Calculated properties

formula	case	method	remark	relaxation contribution to the O 1s chemical shift with respect to the substrate peak [eV]
hydroxylated wurtzite ZnO(0001) (5.6 bridging OH/nm²)	surface O atom (bonded to H and Zn, and to In of the adsorbate; donating an H bond to O; 0.5 Å above the adsorbate-free surface's top heavy atom) beside the adsorbed product of the step O-InMe(dmp)* + H2O → O-In(OH)(dmp)* + CH4 (earlier: InMe2(dmp) binds at O-H and loses Me as CH4; dmp = 3-dimethylaminopropyl), areal coverage of 0.92 per square nanometer	r2SCAN ΔSCF on r2SCAN+rVV10 geometries	its lab check passed, but had no case like this; the slab has an unscreened polarization field; the product may have lower forms	0.88